Computed values

According to PBEsol, the (001) surface of Ni3Al4 in C2/m (13.6 Å film) has an average DOS within approximately ±0.2 eV of the Fermi level of 0.530 states/eV per atom.
At the PBE level, a (010)-oriented Cd1 Se3 Zn2 surface in Imm2 (t_film = 18.7 Å) shows an IP of 5.69 eV.
According to PBE+D3(BJ), Cl2 F6 I3 Sb1 in P1̄ has a volumetric mass density of 3.733 g/cm^3, a mean NN distance of 2.098 angstrom, a cell parameter a of 6.312 angstrom, a cell parameter along the b axis of 6.333 angstrom, a c-axis lattice parameter of 7.700 angstrom and a mean nearest-neighbor distance dNN(Cl) of 2.332 angstrom.
According to LDA, a neutral Te-on-S antisite (site 1 of 3) in WMoS3Te in P3m1 (24-atom cell, from the pure elements) (remark: doubtful: it includes the strain energy of another functional's geometry) has an energy of formation of 1.53 eV.